Computed values

Calculations on Ta$_{2}$HfNbCo$_{6}$Ga$_{2}$ (space group #156) with DFT-PBEsol (remark: doubtful: it includes the strain energy of another functional's geometry) yield a mixing enthalpy with respect to P-6m2 TaNbCo$_{3}$Ga and P-6m2 TaHfCo$_{3}$Ga of 2.294 meV per atom.